Simulation summary

C$_{14}$H$_{10}$ClN$_{3}$S (space group P$\bar{1}$) / r2SCAN+rVV10 / bulk over shear modulus 2.09 / longitudinal sound speed 3.16 km/s / transverse sound speed 1.71 km/s / mean sound speed 1.91 km/s / Debye temperature 253 K / minimum lattice thermal conductivity 0.73 W/(m K)
Ag2 Pd5 Sb1 (space group I4/mmm) / DFT-r2SCAN (remark: metallic, and in good metals electrons carry most of the heat) / bulk over shear modulus 3.67 / longitudinal sound speed 4.25 km/s / transverse sound speed 1.90 km/s / mean sound speed 2.14 km/s / Debye temperature 253 K / minimum lattice thermal conductivity 0.70 W/(m K)
Cr2 V1 (space group Cmcm) / DFT-r2SCAN (remark: metallic, and in good metals electrons carry most of the heat) / bulk over shear modulus 1.39 / longitudinal sound speed 5.76 km/s / transverse sound speed 3.49 km/s / mean sound speed 3.86 km/s / Debye temperature 491 K / minimum lattice thermal conductivity 1.3 W/(m K)
La2 O7 Pt2 (space group Fd$\bar{3}$m) / DFT-r2SCAN / bulk over shear modulus 2.46 / longitudinal sound speed 5.78 km/s / transverse sound speed 2.97 km/s / mean sound speed 3.33 km/s / Debye temperature 418 K / minimum lattice thermal conductivity 1.2 W/(m K)
Al6 Fe5 Ru1 (space group P2/m) / DFT-r2SCAN (remark: metallic, and in good metals electrons carry most of the heat) / bulk over shear modulus 1.47 / longitudinal sound speed 6.77 km/s / transverse sound speed 4.05 km/s / mean sound speed 4.48 km/s / Debye temperature 575 K / minimum lattice thermal conductivity 1.5 W/(m K)
Ag1 Ba1 F6 In1 (space group P312) / DFT-r2SCAN / bulk over shear modulus 4.39 / longitudinal sound speed 3.71 km/s / transverse sound speed 1.55 km/s / mean sound speed 1.76 km/s / Debye temperature 198 K / minimum lattice thermal conductivity 0.54 W/(m K)
La2CoGa (space group P21/m) / DFT-r2SCAN (remark: metallic, and in good metals electrons carry most of the heat) / bulk over shear modulus 4.33 / longitudinal sound speed 2.93 km/s / transverse sound speed 1.23 km/s / mean sound speed 1.39 km/s / Debye temperature 141 K / minimum lattice thermal conductivity 0.35 W/(m K)
Al7C3N3 (space group P63mc) / DFT-r2SCAN / bulk over shear modulus 1.58 / longitudinal sound speed 10.4 km/s / transverse sound speed 6.09 km/s / mean sound speed 6.76 km/s / Debye temperature 902 K / minimum lattice thermal conductivity 2.5 W/(m K)
Ag1 Ba1 Sb1 (space group P$\bar{6}$m2) / r2SCAN+rVV10 / bulk over shear modulus 1.66 / longitudinal sound speed 3.59 km/s / transverse sound speed 2.07 km/s / mean sound speed 2.30 km/s / Debye temperature 217 K / minimum lattice thermal conductivity 0.43 W/(m K)
B6 Re1 Y2 (space group Pbam) / DFT-r2SCAN (remark: metallic, and in good metals electrons carry most of the heat) / bulk over shear modulus 1.10 / longitudinal sound speed 8.01 km/s / transverse sound speed 5.13 km/s / mean sound speed 5.64 km/s / Debye temperature 759 K / minimum lattice thermal conductivity 2.1 W/(m K)
BiAlSe2 (space group R-3m) / r2SCAN+rVV10 (remark: metallic, and in good metals electrons carry most of the heat) / bulk over shear modulus 2.96 / longitudinal sound speed 3.82 km/s / transverse sound speed 1.84 km/s / mean sound speed 2.07 km/s / Debye temperature 212 K / minimum lattice thermal conductivity 0.49 W/(m K)
Bi2 Ga1 O6 Sc1 (space group P2$_{1}$/c) / DFT-r2SCAN / bulk over shear modulus 2.37 / longitudinal sound speed 5.70 km/s / transverse sound speed 2.96 km/s / mean sound speed 3.32 km/s / Debye temperature 427 K / minimum lattice thermal conductivity 1.2 W/(m K)